At the DFT-PBEsol level, MnFe2Ni8 in C2/m (+2.4% uniaxial strain along [100]) shows a net magnetization of 1.2 μB per atom. At the rev-vdW-DF2 level, Sb8SeS5 in C2/m shows a volume of 26 A^3/atom. At the DFT (r2SCAN) level, Ga3Zn4CuY2 in #115 shows a volume of 18 A^3/atom. At the PET-MAD-S 1.6 (machine-learned potential) level, GeNbF6 in #225 shows a wavenumber of the lowest-lying optical phonon at the Brillouin zone centre (negative if imaginary) of -38.30 cm-1.